First-principles data

SrPtZn (P-6m2), Ni substituting for Zn, 1 in 8
functional: PET-OMat-S (machine-learned potential)
ΔE_sub: 0.86 eV

MnAlF5 (Cmcm), Ga substituting for Al, 1 in 6
functional: DFT-PBEsol
ΔE_sub: 3.78 eV

CuCd2GaTe4 (#121), substitutional Zn on the Cd site (Zn_Cd), 1 in 8
functional: DFT-r2SCAN
ΔE_sub: -0.02 eV

zinc-blende GaN, substitutional B on the Ga site (B_Ga), 1 in 16
functional: WC
remark: doubtful: it includes the strain energy of another functional's geometry
ΔE_sub: -0.17 eV

Mg2RuGa (P63/mmc), Ag substituting for Ru, 1 in 8
functional: DFT-HSE06
remark: doubtful
ΔE_sub: 0.29 eV

Ga3Al4P7 (#44), substitutional Sn on the Al site (Sn_Al) (site 1 of 2), 1 in 8
functional: DFT-PBEsol
ΔE_sub: 1.95 eV

HfNb2Mo (#216), substitutional Sc on the Hf site (Sc_Hf), 1 in 8
functional: DFT-PBEsol
ΔE_sub: 0.54 eV

SnPtGe (#216), substitutional Bi on the Ge site (Bi_Ge), 1 in 8
functional: DFT-PBEsol
ΔE_sub: 0.74 eV

GaAl5N3P3 (P3m1), Ge substituting for P (next to 4 Al), 1 in 12
functional: DFT-r2SCAN
remark: doubtful
ΔE_sub: 2.32 eV

LaCoBN (#129), substitutional Al on the B site (Al_B), 1 in 8
functional: vdW-DF-C09
remark: doubtful: it includes the strain energy of another functional's geometry
ΔE_sub: 1.41 eV

Sn2GeS2Se4 (#12), substitutional Bi on the Sn site (Bi_Sn), 1 in 6
functional: r2SCAN+D3(BJ)
ΔE_sub: 1.28 eV

CdSnSCl2 (#63), substitutional Se on the Cl site (Se_Cl), 1 in 12
functional: rVV10
ΔE_sub: 2.28 eV

NbRu2Ni (#123), substitutional Ti on the Nb site (Ti_Nb), 1 in 8
functional: r2SCAN+SOC
remark: doubtful: it includes the strain energy of another functional's geometry
ΔE_sub: -0.34 eV

Sb4STe5 (Pm), Br substituting for Te (site 2 of 5), 1 in 20
functional: PBEsol+D3
remark: doubtful: it includes the strain energy of another functional's geometry
ΔE_sub: -0.65 eV

CaRhSi (#129), substitutional As on the Si site (As_Si), 1 in 8
functional: DFT-r2SCAN
ΔE_sub: -0.20 eV

4H-ZnS, substitutional Pt on the Zn site (Pt_Zn) (site 1 of 2), 1 in 16
functional: DFT-PBEsol
remark: doubtful
ΔE_sub: 2.92 eV

HfZrAsP (#186), substitutional Nb on the Zr site (Nb_Zr), 1 in 8
functional: OFR2
remark: doubtful: it includes the strain energy of another functional's geometry
ΔE_sub: 1.39 eV

Mg3RuO6 (#148), substitutional Fe on the Ru site (Fe_Ru) (site 2 of 2), 1 in 4
functional: DFT-PBEsol
ΔE_sub: -0.16 eV

Cu2PS4 (#121), substitutional As on the P site (As_P), 1 in 8
functional: DFT-HSE06
remark: doubtful: it relaxed to a cell whose proportions differ from the given one's by over 8%
ΔE_sub: 1.07 eV

Sr2Cu4ZnSi3 (#21), substitutional Ge on the Si site (Ge_Si) (4-fold site), 1 in 9
functional: r2SCAN+SOC
remark: doubtful: it includes the strain energy of another functional's geometry
ΔE_sub: -0.13 eV

Nb2Cr3Fe (#166), substitutional Mo on the Nb site (Mo_Nb), 1 in 8
functional: DFT-PBEsol
ΔE_sub: 0.36 eV

cubic InP (#216), substitutional Be on the In site (Be_In), 1 in 16
functional: DFT-HSE06
remark: doubtful
ΔE_sub: 1.20 eV

chalcopyrite CuBSe2 (#122), substitutional Zr on the Cu site (Zr_Cu), 1 in 8
functional: DFT-r2SCAN
ΔE_sub: 2.15 eV

Ga2AlAsSe3 (#8), substitutional Ge on the Al site (Ge_Al), 1 in 6
functional: TM
remark: doubtful: it includes the strain energy of another functional's geometry
ΔE_sub: 2.05 eV

Ti5Al2C3 (R-3m), Ru substituting for Al, 1 in 8
functional: PET-OMat-S (machine-learned potential)
ΔE_sub: 1.11 eV

RuO3 (#182), substitutional Cl on the O site (Cl_O), 1 in 18
functional: MACE-MPA-0 (machine-learned potential)
ΔE_sub: 0.31 eV

2H delafossite AgAlO2, substitutional Au on the Ag site (Au_Ag), 1 in 8
functional: rev-vdW-DF2
remark: doubtful: it includes the strain energy of another functional's geometry
ΔE_sub: 0.17 eV

Be3ZnTe4 (P-43m), Ga substituting for Be, 1 in 12
functional: r2SCAN+D3(BJ)
ΔE_sub: 1.38 eV

AgCu3Zn4 (P4/mmm), Ga substituting for Cu (site 3 of 3), 1 in 12
functional: DFT-PBEsol
ΔE_sub: 0.29 eV

NbOI3 (#5), substitutional vanadium on the Nb site, 1 in 6
functional: r2SCAN+rVV10
ΔE_sub: 1.15 eV

Ag5PO4Te (#129), substitutional Bi on the Te site (Bi_Te), 1 in 4
functional: DFT-HSE06
remark: doubtful: it includes the strain energy of another functional's geometry
ΔE_sub: 1.44 eV

Zr2Sn2S3Se5 (#156), substitutional Te on the Se site (Te_Se) (site 2 of 5), 1 in 20
functional: optB86b-vdW
remark: doubtful: it includes the strain energy of another functional's geometry
ΔE_sub: 0.80 eV